{"compound": "orthorhombic Nb-Pt compound NbPt2", "space_group": "No. 71", "system": "+4.5% shear strain between [100] and [001]", "method": "PBEsol+DMFT", "largest screened d-shell local moment in the paramagnetic phase [μB]": 0.096, "max. instantaneous d moment [μB]": 1.721, "QP mass enhancement": 1.060}
{"compound": "trigonal yttrium silver sulfide YAgS2", "space_group": "No. 156", "method": "PET-OMAD-S (machine-learned potential)", "ΔHf [eV/atom]": -1.37}
{"compound": "PtPdGe4", "space_group": "P4/mmm", "method": "HSE06", "electronic density of states near the Fermi level (within about 0.2 eV) [states/eV per atom]": 0.311}
{"compound": "CdSn3O4", "space_group": "Amm2", "system": "+2% biaxial strain in the (001) plane", "method": "vdW-DF2", "calculated minimum direct band gap [eV]": 1.267}